Crystal, Symmetry, Case, experimental value, Theory, Remark, Result
BaSrTi₂O₆, I4mm, "(100)-plane biaxial strain: +2%, cell clamped out of plane", -, PBEsol, -, mean nearest-neighbour (NN) spacing 2.079 Å; d_min(Ti–first shell) 1.834 Å; maximum distance from Ti to its first-shell neighbors 2.229 Å
Zn₄SSeTe₂, R3m, -, -, PBE, -, volume 25.7 Å^3/atom
LiGaBr₄, Cmmm, -, -, PBE+D3(BJ), without LO-TO splitting, highest-frequency Γ mode without LO–TO splitting 338 cm^-1
IrPtO₄, P3̄m1, -1.6% (0001) biaxial strain, -, r²SCAN+rVV10, -, electronic DOS in a window of about ±0.2 eV centered on the Fermi energy 0.421 states/eV per atom; energy relative to the unstrained structure 8.906 meV atom⁻¹; average in-plane stress (tensile positive) -7.883 GPa
SiGe, Cm, +3% (001) biaxial strain, -, Tersoff (force field), -, volume 22.2 Å^3/atom
tetragonal γ-LiAlO₂, -, -0.5% (001) biaxial strain, -, PET-OMAD-S (machine-learned potential), -, energy relative to the unstrained structure 0.248 meV atom⁻¹; average in-plane stress (tensile positive) -0.754 GPa
Ni₃Co₄, I4/mmm, -, -, MACE-MPA-0 (machine-learned potential), -, min. optical phonon freq. at Γ (imag. as negative) 98.28 cm^-1
Be₄Se₃S₅, P1, -, -, LDA, -, directional harmonic mean hole mass ⟨1/mh*⟩⁻¹ 0.934 m₀
Mo₃TiS₅Se₃, P3m1, -, -, PBE+D3(BJ), -, electronic DOS in a window of about ±0.4 eV centered on the Fermi energy 0.200 states/eV per atom
PtZnSeTe, P4/mmm, "+2.4% [110] uniaxial strain, lateral dimensions fixed", -, PBEsol, -, electronic DOS in a window of about ±0.2 eV centered on the Fermi energy 0.346 states/eV per atom; average vF 9.537 10⁵ m/s; stress along the uniaxial loading direction (positive for tension) 4.538 GPa
CdMgSSe, P3m1, +0.5% (112̄0) biaxial strain, -, B3LYP, -, calculated VBM–CBM gap 2.55 eV
TiMoS₄, P2/m, -, -, LDA, -, electronic DOS in a window of about ±0.2 eV centered on the Fermi energy 0.546 states/eV per atom
spinel Ni₂GeO₄, -, +1.6% (001) biaxial strain, -, PBEsol, doubtful, electron band mass 0.69 m₀
NbGe₂, I4/mmm, MoSi₂-type starting geometry, -, SCAN, doubtful: it includes the strain energy of another functional's geometry, energy relative to the Fddd phase 22.91 meV atom⁻¹
In₃GaSb₄, P4̄3m, -, -, rSCAN, doubtful: it includes the strain energy of another functional's geometry, enthalpy of formation -0.24 eV atom⁻¹
In5PAs4, Cm, -, -, PBEsol, -, volume 27.7 Å^3/atom
KSnF₃, Pm3̄m, -, -, WC, -, directional harmonic mean hole mass ⟨1/mh*⟩⁻¹ 0.213 m₀
MnS, Cmc2₁, +0.5% [001] uniaxial strain, "unstrained MnS (α, Fm-3m): ordered moment 5 μB (for Mn, low temperature, neutron diffraction)", PBEsol, -, largest local spin magnetic moment μ_spin 3.877 μ_B; energy relative to the unstrained structure 0.086 meV atom⁻¹; stress along the uniaxial loading direction (positive for tension) 0.294 GPa
W3VS8, Imm2, -0.5% uniaxial strain along [100], -, LDA, -, electronic DOS in a window of about ±0.4 eV centered on the Fermi energy 0.232 states/eV per atom; energy relative to the unstrained structure 0.324 meV atom⁻¹; stress along the uniaxial loading direction (positive for tension) -1.255 GPa
CdB₂CSi, Ima2, at 9 GPa, -, PBEsol, -, electronic DOS in a window of about ±0.2 eV centered on the Fermi energy 0.172 states/eV per atom
ZrNbMn, Imma, -, -, SevenNet-0 (machine-learned potential), doubtful: it relaxed to a cell whose proportions differ from the given one's by over 8%, VRH shear modulus G 26.52 GPa; polycrystalline Young's modulus (Hill) 75.49 GPa
Ga₂AlP₃, P3m1, +2% (0001) biaxial strain, -, CHGNet 0.3.0 (machine-learned potential), -, energy relative to the unstrained structure 5.080 meV atom⁻¹; average in-plane stress (tensile positive) 1.809 GPa
In₂Al₈P₅Sb₅, Cm, +4.5% [010] uniaxial strain, -, mBJ, -, electron band mass 0.50 m₀
Mg₂Cd₂Se₃Te, P3m1, -, -, PBE, doubtful, ε(0) 9.5